Simulation summary

Q: What does DFT-r2SCAN give for HfRhSn in F$\bar{4}$3m?
A: The number of 5d electrons per hafnium atom in filled states is 2.7, the E$_{F}$-referenced center of mass of the occupied Hf 5d partial DOS is -2.05 eV, the number of 4d electrons per rhodium atom in filled states is 8.4, the E$_{F}$-referenced center of mass of the occupied Rh 4d partial DOS is -2.59 eV, the number of 5s electrons per tin atom in filled states is 1.3 and the E$_{F}$-referenced center of mass of the occupied Sn 5s partial DOS is -7.55 eV.